{"formula": "H2O2/wz-ZnO(10-10) (clean)", "case": "molecularly adsorbed at 0.75 per nm²", "xc": "r²SCAN+rVV10", "shortest bond from adsorbate O to surface Zn [Å]": 2.19, "shortest hydrogen bond (O-H···O, from the adsorbate's H to the acceptor) [Å]": 1.55, "largest change in O-H bond length on adsorption [Å]": 0.071, "largest change in O-O bond length on adsorption [Å]": 0.022}